DFT results

crystal, system, method, remark, result
interstitially incorporated Ir in amorphous Ru50Zr50, "relaxed from the largest voids, mean over sites", DFT-r2SCAN, this method missed its lab check; a learned potential made the glass; single hops understate the barrier to diffusion, barrier of the easiest single hop 1.12 eV
interstitially incorporated Y in amorphous TiN, "relaxed from the largest voids, mean over sites", PBEsol on r2SCAN geometries, the same calculation in r2SCAN missed its lab check; a learned potential made the glass; the glass settled further at some sites; single hops understate the barrier to diffusion, barrier of the easiest single hop 1.75 eV; solution energy at the easiest hop's saddle (against bulk Y) 0.23 eV
interstitially incorporated K in amorphous W2N, "relaxed from the largest voids, mean over sites", DFT-r2SCAN, this method missed its lab check; a learned potential made the glass; single hops understate the barrier to diffusion, barrier of the easiest single hop 3.77 eV; solution energy at the easiest hop's saddle (against bulk K) 5.15 eV
interstitially incorporated Al in amorphous NbN, "relaxed from the largest voids, mean over sites", RPBE on r2SCAN geometries, the same calculation in r2SCAN missed its lab check; a learned potential made the glass; the glass settled further at some sites; single hops understate the barrier to diffusion, barrier of the easiest single hop 1.47 eV; solution energy at the easiest hop's saddle (against bulk Al) 1.58 eV
an extra Ga atom in amorphous W2N, "relaxed from the largest voids, mean over sites", PBEsol on r2SCAN geometries, the same calculation in r2SCAN missed its lab check; a learned potential made the glass; some hops end in hardly any well; the glass settled further at some sites; single hops understate the barrier to diffusion, barrier of the easiest single hop 1.05 eV; solution energy at the easiest hop's saddle (against bulk Ga) 1.16 eV
interstitially incorporated Ir in amorphous TiSi, "relaxed from the largest voids, mean over sites", RPBE on r2SCAN geometries, the same calculation in r2SCAN missed its lab check; a learned potential made the glass; single hops understate the barrier to diffusion, barrier of the easiest single hop 1.62 eV; solution energy at the easiest hop's saddle (against bulk Ir) 0.28 eV
interstitially incorporated Si in amorphous MoN, "relaxed from the largest voids, mean over sites", DFT-r2SCAN, this method missed its lab check; a learned potential made the glass; some hops end in hardly any well; single hops understate the barrier to diffusion, barrier of the easiest single hop 1.71 eV; solution energy at the easiest hop's saddle (against bulk Si) 1.56 eV
interstitially incorporated Ta in amorphous WSi2, "relaxed from the largest voids, mean over sites", DFT-r2SCAN, this method missed its lab check; a learned potential made the glass; single hops understate the barrier to diffusion, barrier of the easiest single hop 1.48 eV; solution energy at the easiest hop's saddle (against bulk Ta) 1.00 eV